When a neutral Si vacancy (site 3 of 5) in Sn3Si5CGe7 (Cm) (48-atom cell, from the pure elements) is calculated with TM (remark: doubtful: it includes the strain energy of another functional's geometry), the formation energy is 2.57 eV.

When La<sub>4</sub>AgPdNi<sub>6</sub>As<sub>8</sub> (I-42m) is calculated with DFT (PBEsol), the theoretical band gap is 0.00 eV.

We ran HSE06 hybrid DFT on TiCoNiZn (110) (F-43m) (4.1 Å thick) (remark: doubtful) and found that its work function is 4.20 eV.

We ran OFR2 on a Ru dopant on a W site in WAl<sub>5</sub> (P6<sub>3</sub>22) (1-in-6 replacement) (remark: doubtful: it includes the strain energy of another functional's geometry) and found that its substitution energy is -0.68 eV.